Simulation summary

r2SCAN+rVV10 run on SiO₂(101) (α-cristobalite) with a surface hydroxyl density of 4.9 nm⁻² in the form of single silanols, etch step (*CH2)2(*O)SiF + H(g) → (*CH2)(*O)SiHF + *CH2• (H• breaking the Si-C back bond, from the Si side; CH2 in place of two of the site's O neighbours), 1.63 nm^2 surface supercell (remark: not checked against measurements) finished: ΔE_ads before reaction (negative if bound) = -0.10 eV
rev-vdW-DF2//r2SCAN+rVV10 run on bare (0001) surface of β-Si₃N₄, etch step PF3(g) → F (on 1 Si) + PF2 (on 1 N and 1 Si) (PF3 breaking its P-F bond), supercell cross-section 1.50 nm² (remark: not checked against measurements; the adsorbed state is a chemically bound adduct; the path starts from an adduct; the surface is metastable, as it has a lower form) finished: ΔE_ads prior to reaction (< 0 when bound) = -1.47 eV
HSE06-D3(BJ)//r2SCAN+rVV10 run on Ge(111), with one H on each top Ge atom, etch step (*Ge)GeCl3 + HCl(g) → *GeH + GeCl4(g) (HCl breaking the last Ge-Ge back bond), 1.25 nm² cell (remark: not checked against measurements) finished: ΔE_ads prior to reaction (< 0 when bound) = -0.27 eV, ΔE_rxn with reactants and products at infinite separation = 0.66 eV, E(adsorbed products) − E(separated reactants) = 0.34 eV, desorption energy of the gas-phase product = 0.32 eV